DFT results

r²SCAN+U+rVV10 gives the (0 1 0) surface of triclinic MgCuP₂O₇ in No. 2 (remark: perhaps lowered by a distortion) a surface energy σ of 0.74 J/m².
r²SCAN predicts that the (0 1 1) surface of triclinic Pd₁₃B₂ in No. 2 has a surface energy σ of 1.67 J/m².
r²SCAN+rVV10 gives the (2 2 1) surface of orthorhombic SnLa₂Se₅ in No. 55 a surface energy σ of 0.65 J/m².
r²SCAN gives the (2 0 1̄) surface of monoclinic RuNb₂Ta₃ in No. 12 a surface energy σ of 2.60 J/m².
r²SCAN predicts that the (103) surface of BaPdGe3 in I4mm has a surface energy σ of 0.79 J/m².
r²SCAN gives the (0001) surface of Mn2V3O8 in P63mc (remark: may be polar) a surface energy σ of 0.99 J/m².
r²SCAN gives the (3 3 1) surface of pyrochlore Sn₂Bi₂O₇ (remark: may be polar) a surface energy σ of 1.07 J/m².
LDA gives the (0 1 0) surface of orthorhombic BiZr in No. 63 a surface energy σ of 0.89 J/m².
r²SCAN gives the (112̄0) surface of hexagonal Zn₆Au₄Ac in No. 187 a surface energy σ of 1.01 J/m².
r²SCAN gives the (101̄1) surface of trigonal Cu₁₈ScSr₁₇P₁₈ in No. 164 a surface energy σ of 0.98 J/m².
r²SCAN gives the (1 1 0) surface of tetragonal HgMgS₂ in No. 122 a surface energy σ of 0.45 J/m².
r²SCAN predicts that the (1 3 1) surface of orthorhombic Zn₃Y₂ in No. 63 has a surface energy σ of 1.12 J/m².